Computed values

crystal	space group	case	experiment	theory	result
rock-salt GeS	Fm-3m, no. 225	under 2.5 GPa pressure	GeS (amorphous) at ambient pressure: density = 3.31 g/cm³ (freshly precipitated powder)	r²SCAN	unit-cell edge length a 5.328 angstrom; D_calc 4.597 g/cm³; mean nearest-neighbor separation 2.664 angstrom; shortest S nearest-neighbour distance 2.664 angstrom; longest S bond length in the first coordination shell 2.664 angstrom; volume change -3.330 %
orthorhombic CsPbSnI5	Fmmm, no. 69	-0.5% strain applied along the [010] axis	-	GGA-PBE	strain energy 0.084 meV atom⁻¹; applied uniaxial stress (σ > 0 for tension) -0.116 GPa
monoclinic TaMnGe4	C2/m, no. 12	-	-	GGA-PBE	density of states within about 0.2 eV of the Fermi energy 0.399 states/eV per atom; near-EF spin polarization 10.55 %; largest local magnetic moment (spin contribution) 1.484 μ_B
trigonal TiSiC2	P3m1, no. 156	-	-	GW (G₀W₀@PBE)	computed electronic band gap 1.62 eV
hexagonal BP	P-6m2, no. 187	-	-	PW91	density of states within about 0.2 eV of the Fermi energy 0.312 states/eV per atom; average electron speed at the Fermi level 14.16 10⁵ m/s
trigonal ZrSi5C6	P3m1, no. 156	-	-	GGA-PBEsol	computed smallest valence-to-conduction band gap at the same k-point 0.905 eV
6H-SiC	P6_3mc, no. 186	initial space group P63mc, form 2	static permittivity = 10 (6H, 300 K)	GGA-PBEsol	total (electronic + ionic) dielectric constant 10.6
tetragonal TiWSe5	I4mm, no. 107	keeping the HfWSe5 lattice	-	GGA-PBE	mean nearest-neighbor separation 2.441 angstrom; avg. NN distance at the Ti site (5 neighbors) 2.514 angstrom